Calculated properties

ruthenium (Ru) [No. 194], F(i), in 1 bar HF + 1 bar H2, provided no compound precipitates; r²SCAN+rVV10 on rescaled r²SCAN geometries (remark: not checked against measurements); log10 of the solubility in F atoms per host atom (100 °C) -84.8; log10 of the solubility in F atoms per host atom (400 °C) -49.2; log10 of the solubility in F atoms per host atom (800 °C) -32.6
tungsten mononitride (WN) [No. 221], F(i), F kicks out one N and occupies its site, F2 partial pressure of 1 bar, neglecting compound formation; r²SCAN+rVV10 on rescaled r²SCAN geometries (remark: not checked against measurements; the lowest interstitial has a host atom off its site, which may take a high barrier to reach; in the undisturbed crystal it would dissolve less, bind to vacancies much more strongly and perhaps move faster; beyond the dilute limit, so only a formal value); log10 of the solubility in F atoms per host atom (100 °C) 12.6; log10 of the solubility in F atoms per host atom (400 °C) 5.2; log10 of the solubility in F atoms per host atom (800 °C) 1.9
aluminum (Al) [No. 225], F(i), in 1 bar HF + 1 bar H2, provided no compound precipitates; r²SCAN+rVV10 on rescaled r²SCAN geometries (remark: not checked against measurements); log10 of the solubility in F atoms per host atom (100 °C) -11.1; log10 of the solubility in F atoms per host atom (400 °C) -7.9; log10 of the solubility in F atoms per host atom (800 °C) -6.3
dititanium nitride (Ti2N) [No. 136], F(i), in 1 bar HF + 1 bar H2, provided no compound precipitates; RPBE on rescaled r²SCAN geometries (remark: not checked against measurements); log10 of the solubility in F atoms per host atom (100 °C) -12.6; log10 of the solubility in F atoms per host atom (400 °C) -9.0; log10 of the solubility in F atoms per host atom (800 °C) -7.2
cobalt (Co) [No. 225], F(i), ferromagnetic, p(F2) = 1 bar, assuming no compound formation; PBEsol on rescaled RPBE geometries (remark: not checked against measurements); log10 of the solubility in F atoms per host atom (100 °C) -24.9; log10 of the solubility in F atoms per host atom (400 °C) -15.6; log10 of the solubility in F atoms per host atom (800 °C) -11.2
nickel monosilicide (NiSi) [No. 62], F(i), in 1 bar HF + 1 bar H2, provided no compound precipitates; DFT-r2SCAN (remark: not checked against measurements); log10 of the solubility in F atoms per host atom (100 °C) -49.4; log10 of the solubility in F atoms per host atom (400 °C) -29.3; log10 of the solubility in F atoms per host atom (800 °C) -19.9
TiAlN2 [I41/amd], interstitial F, F takes a site of N and pushes that atom out, under 1 bar each of HF and H2, if no compound forms; PBEsol on rescaled r²SCAN geometries (remark: not checked against measurements); log10 of the solubility in F atoms per host atom (100 °C) -67.4; log10 of the solubility in F atoms per host atom (400 °C) -39.5; log10 of the solubility in F atoms per host atom (800 °C) -26.4
Mo-Al compound Mo3Al [No. 223], F(i), in equilibrium with F2 at 1 bar, compound phases excluded; r²SCAN+rVV10 on rescaled r²SCAN geometries (remark: not checked against measurements); log10 of the solubility in F atoms per host atom (100 °C) -18.4; log10 of the solubility in F atoms per host atom (400 °C) -12.0; log10 of the solubility in F atoms per host atom (800 °C) -8.9
silver (Ag) [No. 225], F–vacancy complex, vacancies in thermal equilibrium, HF and H2 partial pressures of 1 bar each, neglecting compound formation; r²SCAN+rVV10 on rescaled r²SCAN geometries (remark: not checked against measurements; it has a very soft mode at the vacancy, so its vibrations are rough); log10 of the solubility in F atoms per host atom (100 °C) -15.6; log10 of the solubility in F atoms per host atom (400 °C) -9.4; log10 of the solubility in F atoms per host atom (800 °C) -6.5
titanium disilicide (TiSi2) [No. 70], F(i), in 1 bar HF + 1 bar H2, provided no compound precipitates; r²SCAN+rVV10 on rescaled r²SCAN geometries (remark: not checked against measurements); log10 of the solubility in F atoms per host atom (100 °C) -38.7; log10 of the solubility in F atoms per host atom (400 °C) -23.4; log10 of the solubility in F atoms per host atom (800 °C) -16.2
trinickel silicide (Ni3Si) [No. 221], F(i), in 1 bar HF + 1 bar H2, provided no compound precipitates; RPBE on rescaled r²SCAN geometries (remark: not checked against measurements); log10 of the solubility in F atoms per host atom (100 °C) -66.2; log10 of the solubility in F atoms per host atom (400 °C) -38.8; log10 of the solubility in F atoms per host atom (800 °C) -26.0
purple plague (AuAl2) [No. 225], F(i), in equilibrium with F2 at 1 bar, compound phases excluded; DFT-r2SCAN (remark: not checked against measurements; beyond the dilute limit, so only a formal value); log10 of the solubility in F atoms per host atom (100 °C) 23.3; log10 of the solubility in F atoms per host atom (400 °C) 11.5; log10 of the solubility in F atoms per host atom (800 °C) 6.2